Compound & Symmetry & Theory & Result \\
\hline
intermetallic LaPdAl$_3$ & I$\bar{4}$m2 & DFT-r2SCAN & resistivity times mean free path along worst axis 16.4 ×10⁻¹⁶ Ω m² \\
intermetallic MnZn$_2$ & P$\bar{6}$2m & DFT-r2SCAN & resistivity times mean free path along worst axis 19.5 ×10⁻¹⁶ Ω m² \\
NpPtPH & P3m1 & DFT-r2SCAN & resistivity times mean free path along worst axis 28.5 ×10⁻¹⁶ Ω m²; spin polarisation of current -14 % \\
ScZnInGa & Pmmm & DFT-r2SCAN & resistivity times mean free path along worst axis 15.1 ×10⁻¹⁶ Ω m² \\
intermetallic Cu$_3$AuIn & Imma & DFT-r2SCAN & resistivity times mean free path along worst axis 12.4 ×10⁻¹⁶ Ω m² \\
PbFe$_2$PaO$_8$ (lead iron protactinium oxide) & I$\bar{4}$m2 & r2SCAN+U & resistivity times mean free path along worst axis 102 ×10⁻¹⁶ Ω m²; spin polarisation of current -33 % \\
LaFe$_2$SiB & I4mm & DFT-r2SCAN & resistivity times mean free path along worst axis 35.6 ×10⁻¹⁶ Ω m² \\
Y2MgRh2 & Immm & DFT-r2SCAN & resistivity times mean free path along worst axis 19.5 ×10⁻¹⁶ Ω m² \\
Ca2MgNi4Ge3 & P-4m2 & DFT-r2SCAN & resistivity times mean free path along worst axis 19.8 ×10⁻¹⁶ Ω m² \\
intermetallic NiAuBi$_2$ & P$\bar{3}$m1 & DFT-r2SCAN & resistivity times mean free path along worst axis 19.4 ×10⁻¹⁶ Ω m² \\
intermetallic Nb$_3$Ag$_2$ & I4/mmm & DFT-r2SCAN & resistivity times mean free path along worst axis 13.8 ×10⁻¹⁶ Ω m² \\
Y$_7$SiS$_5$ & Cmcm & DFT-r2SCAN & resistivity times mean free path along worst axis 37.6 ×10⁻¹⁶ Ω m² \\
Sr$_2$Y$_2$Ge$_2$O & I4/mmm & DFT-r2SCAN & resistivity times mean free path along worst axis 441 ×10⁻¹⁶ Ω m² \\
La$_2$Ni$_3$AlGe$_4$ (lanthanum nickel aluminum germanide) & P$\bar{4}$m2 & DFT-r2SCAN & resistivity times mean free path along worst axis 40.2 ×10⁻¹⁶ Ω m² \\
intermetallic TiPt$_2$Zn$_2$ & C2/m & DFT-r2SCAN & resistivity times mean free path along worst axis 25.6 ×10⁻¹⁶ Ω m² \\
BaN (barium nitride) & C2/m & r2SCAN+rVV10 & resistivity times mean free path along worst axis 128 ×10⁻¹⁶ Ω m²; spin polarisation of current -1 % \\
CdBiSb & P3m1 & r2SCAN+rVV10 & resistivity times mean free path along worst axis 15.0 ×10⁻¹⁶ Ω m² \\
ordered Zr$_{0.25}$Ti$_{0.75}$Ni$_3$ & P4/mmm & DFT-r2SCAN & resistivity times mean free path along worst axis 72.6 ×10⁻¹⁶ Ω m² \\
Co$_2$Se$_3$ (cobalt selenide) & R$\bar{3}$c & DFT-r2SCAN & resistivity times mean free path along worst axis 83.8 ×10⁻¹⁶ Ω m² \\
CaNiSb & Pnma & DFT-r2SCAN & resistivity times mean free path along worst axis 29.6 ×10⁻¹⁶ Ω m² \\
Sc6PdBi2 & P-62m & DFT-r2SCAN & resistivity times mean free path along worst axis 51.8 ×10⁻¹⁶ Ω m²; spin polarisation of current 57 % \\
VNi$_9$Ge$_2$ (vanadium nickel germanide) & P4/mmm & DFT-r2SCAN & resistivity times mean free path along worst axis 50.5 ×10⁻¹⁶ Ω m² \\
Ti$_5$Si$_2$Sb & I4/mcm & DFT-r2SCAN & resistivity times mean free path along worst axis 24.9 ×10⁻¹⁶ Ω m² \\
La$_7$Ir$_5$In$_6$Ge$_3$ (lanthanum iridium indium germanide) & P$\bar{6}$ & DFT-r2SCAN & resistivity times mean free path along worst axis 55.4 ×10⁻¹⁶ Ω m² \\
Ca3Pd4Ge2 & C2/m & DFT-r2SCAN & resistivity times mean free path along worst axis 86.7 ×10⁻¹⁶ Ω m² \\
intermetallic Mg$_2$ZrIn$_4$Sn & I4/mmm & DFT-r2SCAN & resistivity times mean free path along worst axis 15.2 ×10⁻¹⁶ Ω m² \\
Sr$_2$Rh$_3$As$_4$ (strontium rhodium arsenide) & P4mm & DFT-r2SCAN & resistivity times mean free path along worst axis 294 ×10⁻¹⁶ Ω m² \\
intermetallic Hf$_3$Zn$_4$Ga$_2$ & C2/m & DFT-r2SCAN & resistivity times mean free path along worst axis 22.7 ×10⁻¹⁶ Ω m² \\
intermetallic Y$_3$NiPt$_2$Sn$_3$ & P$\bar{6}$2m & DFT-r2SCAN & resistivity times mean free path along worst axis 41.4 ×10⁻¹⁶ Ω m² \\
intermetallic MnNiIr$_2$ & P4/mmm & DFT-r2SCAN & resistivity times mean free path along worst axis 8.45 ×10⁻¹⁶ Ω m²; spin polarisation of current 31 % \\
Ti$_5$Ge$_2$Bi & I4/mcm & DFT-r2SCAN & resistivity times mean free path along worst axis 19.6 ×10⁻¹⁶ Ω m² \\
RbAg$_3$Br$_6$ (rubidium silver bromide) & P1 & r2SCAN+rVV10 & resistivity times mean free path along worst axis 595 ×10⁻¹⁶ Ω m² \\